Simulation summary

LAK on r2SCAN geometries predicts that β-Ga2O3:Mn (C2/m) with [Mn] = 3.2×10²¹ cm⁻³ (8.33% of the Ga sites) (periodic array of neutral dopants, site beside 6 O, at the undoped r2SCAN lattice, site symmetry m, no spin-orbit coupling) (remark: not checked against measurements; another form is close in energy, and other methods may prefer it) has a computed center energy of the second-lowest majority-spin in-gap band relative to E_v of 2.82 eV, a computed bottom of the second-lowest majority-spin impurity band in the gap above the valence band edge of 2.62 eV, a computed upper band edge of the second-lowest majority-spin defect band in the gap, relative to the valence band top of 2.92 eV, a band filling of the second-lowest majority-channel impurity band inside the gap of 0.0 %, a Mn projection of the second majority-spin impurity band up from the bottom of the gap of 66 % and a projected weight on the manganese dopant's neighbours of the second-lowest majority-spin impurity band in the band gap of 26 %.
r2SCAN predicts that rhombohedral InGaZnO4 (R3m) with Mn substituting for 11.1% of the Zn (1.4×10²¹ dopants per cm³) (crystal with Ga and Zn in separate layers, periodic array of neutral dopants, at the undoped r2SCAN lattice, no spin-orbit coupling) (remark: not checked against measurements; the valence band edge is ill-defined) has a computed center energy of the second-lowest majority-spin in-gap band relative to E_v of 1.20 eV, a computed bottom of the second-lowest majority-spin impurity band in the gap above the valence band edge of 1.13 eV, a computed upper band edge of the second-lowest majority-spin defect band in the gap, relative to the valence band top of 1.25 eV, a band filling of the second-lowest majority-channel impurity band inside the gap of 100 %, a Mn projection of the second majority-spin impurity band up from the bottom of the gap of 68 % and a projected weight on the manganese dopant's neighbours of the second-lowest majority-spin impurity band in the band gap of 22 %.
TASK on r2SCAN geometries gives Zn2SnO4 (P4122) with Ta on 12.5% of the Zn sites (3.1×10²¹ cm⁻³) (periodic array of neutral dopants, site beside 6 O, at the undoped r2SCAN lattice, site symmetry 1, no spin-orbit coupling) (remark: not checked against measurements; its carriers are neither clearly free nor bound) a computed center energy of the second-lowest majority-spin in-gap band relative to E_v of 2.01 eV, a computed bottom of the second-lowest majority-spin impurity band in the gap above the valence band edge of 1.36 eV, a computed upper band edge of the second-lowest majority-spin defect band in the gap, relative to the valence band top of 2.35 eV, a band filling of the second-lowest majority-channel impurity band inside the gap of 100 %, a Ta projection of the second majority-spin impurity band up from the bottom of the gap of 9 % and a projected weight on the tantalum dopant's neighbours of the second-lowest majority-spin impurity band in the band gap of 42 %.
TASK on r2SCAN geometries predicts that MgZnO2 (Pmc21) with Mo replacing 12.5% of the Zn atoms, i.e. 2.6×10²¹ Mo atoms per cm³ (ordered alloy, periodic array of neutral dopants, at the undoped r2SCAN lattice, site symmetry m, no spin-orbit coupling) (remark: not checked against measurements; the host is distorted throughout the cell; another form is close in energy, and other methods may prefer it; the valence band edge is ill-defined) has a computed center energy of the second-lowest majority-spin in-gap band relative to E_v of 2.19 eV, a computed bottom of the second-lowest majority-spin impurity band in the gap above the valence band edge of 2.14 eV, a computed upper band edge of the second-lowest majority-spin defect band in the gap, relative to the valence band top of 2.25 eV, a band filling of the second-lowest majority-channel impurity band inside the gap of 100 %, a Mo projection of the second majority-spin impurity band up from the bottom of the gap of 69 % and a projected weight on the molybdenum dopant's neighbours of the second-lowest majority-spin impurity band in the band gap of 15 %.
r2SCAN predicts that AlSb (space group F-43m) doped with 5.4×10²⁰ cm⁻³ O occupying 3.12% of the Sb sublattice (periodic array of neutral dopants, at the undoped r2SCAN+rVV10 lattice, site symmetry 3m, no spin-orbit coupling) (remark: not checked against measurements) has a computed center energy of the second-lowest majority-spin in-gap band relative to E_v of 1.35 eV, a computed bottom of the second-lowest majority-spin impurity band in the gap above the valence band edge of 1.15 eV, a computed upper band edge of the second-lowest majority-spin defect band in the gap, relative to the valence band top of 1.50 eV, a band filling of the second-lowest majority-channel impurity band inside the gap of 0.0 %, an O projection of the second majority-spin impurity band up from the bottom of the gap of 4 % and a projected weight on the oxygen dopant's neighbours of the second-lowest majority-spin impurity band in the band gap of 27 %.
TASK on r2SCAN geometries predicts that hexagonal ZnO (P63mc) with Mo substituting for 6.25% of the Zn atoms (2.6×10²¹ cm⁻³) (periodic array of neutral dopants, at the undoped r2SCAN lattice, site symmetry m, no spin-orbit coupling) (remark: not checked against measurements; another form is close in energy, and other methods may prefer it; dopant states pin the Fermi level, so the carrier count is an estimate) has a computed center energy of the second-lowest majority-spin in-gap band relative to E_v of 1.73 eV, a computed bottom of the second-lowest majority-spin impurity band in the gap above the valence band edge of 1.63 eV, a computed upper band edge of the second-lowest majority-spin defect band in the gap, relative to the valence band top of 1.80 eV, a band filling of the second-lowest majority-channel impurity band inside the gap of 100 %, a Mo projection of the second majority-spin impurity band up from the bottom of the gap of 74 % and a projected weight on the molybdenum dopant's neighbours of the second-lowest majority-spin impurity band in the band gap of 17 %.